When L12 La3In (space group Pm-3m) is calculated with r²SCAN, the reflectance at 450 nm is 63 %, the reflectance at 550 nm is 66 %, the reflectance at 633 nm is 68 % and the reflectance at 650 nm is 67 %. When BaPd2Ge (space group Pmmn) is calculated with r²SCAN, the reflectance at 450 nm is 35 %, the reflectance at 550 nm is 53 %, the reflectance at 633 nm is 58 % and the reflectance at 650 nm is 59 %. When LaHfZn2 (space group P4/mmm) is calculated with r²SCAN, the reflectance at 450 nm is 59 %, the reflectance at 550 nm is 52 %, the reflectance at 633 nm is 53 % and the reflectance at 650 nm is 54 %. We ran r²SCAN on HfPd9Al2 (space group P4/mmm) and found that its reflectance at 450 nm is 64 %, its reflectance at 550 nm is 60 %, its reflectance at 633 nm is 57 % and its reflectance at 650 nm is 57 %.